We ran DFT-r2SCAN on an In atom (bonded to 6 O; 2.57 Å from the defect) at interstitial H (charge -1; as a hydroxyl; nearest metals Zn at 2.3 Å, In at 2.6 Å, In at 2.7 Å, In at 3.0 Å and In at 3.0 Å) in amorphous mixed oxide of indium, gallium and zinc in the atomic proportions 2:1:1 (remark: such values missed their lab check, which had only other elements; a learned potential made the glass; it may ionize in a larger cell; metals trap two of the electrons, and in HSE06 such forms are almost never as stable as charge +1) and found that its ¹¹⁵In nuclear quadrupole coupling constant (C_Q) is 317 MHz and its asymmetry parameter η of the electric field gradient tensor is 0.47.

We ran LAK on r²SCAN geometries on an O atom (neighbours Ga at 1.85 Å (which has 3 O), In at 2.17 Å (6 O), In at 2.22 Å (6 O); 3.18 Å from the defect) at an O vacancy (charge +1; the missing O was bonded to 2 In, 1 Ga and 1 Zn; nearest metals Ga at 1.8 Å, In at 2.2 Å, In at 2.6 Å, Zn at 2.7 Å and Ga at 3.7 Å) in amorphous In-Ga-Zn oxide (In:Ga:Zn = 3:1:2) (remark: a learned potential made the glass; it may ionize in a larger cell; this form is never the stable one in HSE06) and found that its s-like net spin within the atom's PAW radius is 0.005 electrons and its on-site p spin magnetisation within the PAW radius is 0.054 electrons.

We ran optB88-vdW//r²SCAN+rVV10 on the reaction [C4H9S]* + HfCl4 → Cl* + [C4H9S]HfCl3 at a full inhibitor layer of butanethiol (bound by BuSH → C4H9S* + ½ H2; 5.6 per nm²), less one molecule per cell, on pristine TiN(100) (surface cell area 1.78 nm²) (remark: not checked against measurements; from a constrained structure, not a true saddle; the constraint may raise the top; the products lie above the transition state; the reference layer relaxed to a lower form) and found that its E<sub>TS</sub> − E(separated reactants) is 0.55 eV.

When the reaction SiCl2I* → SiCl2* + I* on Si-terminated ZrSi2(021) (axes c < a < b) is calculated with harmonic transition-state theory on r²SCAN+rVV10//rev-vdW-DF2 (remark: the same calculation in rev-vdW-DF2 missed its lab check on barriers), the log10(k<sub>f</sub>/s⁻¹) at 200 °C is 10.9, the log10(k<sub>f</sub>/s⁻¹) at 300 °C is 11.2, the log10(k<sub>f</sub>/s⁻¹) at 400 °C is 11.4 and the log10 of the reverse rate coefficient in s⁻¹ per surface site at 300 °C, for unit coverages of the reacting species is 2.3.